compound  space group  theory  result
NiAu2(NH3)2(CN)4  C2/c  r²SCAN+rVV10  electrons per atom (filled shells, Ni 3d) 8.2; band centre from the valence band top (filled shells, Ni 3d) -2.30 eV; electrons per atom (filled shells, Au 5d) 9.5; band centre from the valence band top (filled shells, Au 5d) -3.75 eV; electrons per atom (filled shells, C 2p) 2.6; band centre from the valence band top (filled shells, C 2p) -4.88 eV
AlZnMgY  F-43m  DFT-r2SCAN  energy of formation -0.29 eV per atom
InZnAu14  P4/mmm  DFT-r2SCAN  absorption of a small sphere in water (400 to 700 nm) 29 μm²/μm³; absorption of a small sphere in water (700 to 1350 nm) 1.1 μm²/μm³
RhScY  P-62m  DFT-r2SCAN  states at the Fermi level per eV per atom of its element (Y 4d) 1.46; states at the Fermi level per eV per atom of its element (Sc 3d) 1.22; states at the Fermi level per eV per atom of its element (Rh 4d) 0.34
Ag4SiSe4  Cm  r²SCAN shifted to the HSE06 gap  refractive index at 589 nm (at 24° from c) 3.35; refractive index at 589 nm (along b) 3.54; refractive index at 589 nm (at 18° from a) 4.11
Zr2Na5F13  C2/m  DFT-r2SCAN  elastic constant (C11) 83.6 GPa; elastic constant (C12) 28.0 GPa; elastic constant (C13) 36.9 GPa; elastic constant (C22) 99.9 GPa; elastic constant (C23) 26.4 GPa; elastic constant (C33) 98.1 GPa
ZnNiDy  P-62m  DFT-r2SCAN  states at the Fermi level per eV per atom of its element (Dy 5d) 0.95; states at the Fermi level per eV per atom of its element (Ni 3d) 0.45; states at the Fermi level per eV per atom of its element (Zn 3d) 0.010
Zn3CuLa4  P4/mmm  DFT-r2SCAN  reflectance (450 nm) 63 %; reflectance (550 nm) 61 %; reflectance (633 nm) 57 %; reflectance (650 nm) 57 %